* rocksalt YSb (Fm-3m): HSE06 density of states within about 0.2 eV of the Fermi level 0.091 states/eV per atom